First-principles data

substitutional Mg on an Hf site near the amorphous HfO2/amorphous SiO2 interface, within a-SiO2, 0.2 Å beyond interface 2, first shell of 7 O by TASK (remark: one site in one model; includes a wider rearrangement of the stack; involves a charge at which the stack's own anions bond to each other; not converged with the cell's size; the same calculation in HSE06 missed its lab check) -> 0/-2 trap level above the valence band edge of amorphous HfO2 0.60 eV
bare molybdenum (110) substrate, band of the antisymmetric N-C stretch of CH3 bonded to N (mixed with the rock of CH3 bonded to N; one mode per cell) at the reacting site after the step SiMe3(NMe2) → SiMe3* + NMe2*, lateral cell size 1.1 nm² by PBEsol (remark: the product may have lower forms) -> mean bond length ⟨r⟩ of the stretching bonds 1.462 Å
non-crystalline In–Ga–Zn oxide with [In]:[Ga]:[Zn] = 2:1:2, In atom (bonded to 6 O; 3.68 Å from the defect) at an O vacancy holding one H (charge +1; as H on metal; the missing O was bonded to 2 In and 1 Ga; nearest metals In at 2.0 Å, Ga at 2.0 Å, In at 2.1 Å, Ga at 3.2 Å and Zn at 3.6 Å) by r2SCAN (remark: not checked against measurements; a learned potential made the glass; includes a lasting rearrangement of the glass; without the cell's charged background, about 0.2 eV higher per unit of positive charge; with the core hole its sign may differ) -> ΔE_B(In 1s, initial state) with respect to the pristine-film In average 0.10 eV, defect-induced initial-state shift in the In 1s binding energy of the same atom 0.05 eV
non-crystalline In–Ga–Zn oxide with [In]:[Ga]:[Zn] = 3:2:1, O atom (bonded to 1 In, 1 Ga and 2 Zn; to 1 Ga and 2 Zn without the defect; 3.76 Å from the defect) at an O vacancy holding one H (charge -1; as H on metal; the missing O was bonded to 1 In, 1 Ga and 2 Zn; nearest metals Ga at 1.8 Å, Zn at 1.8 Å, In at 2.4 Å, Zn at 2.4 Å and Ga at 2.6 Å) by LAK on r2SCAN geometries (remark: such values missed their lab check; a learned potential made the glass; it may ionize in a larger cell; metals trap two of the electrons, and in HSE06 such forms are almost never as stable as charge +1) -> ¹⁷O quadrupolar coupling constant C_Q 3.82 MHz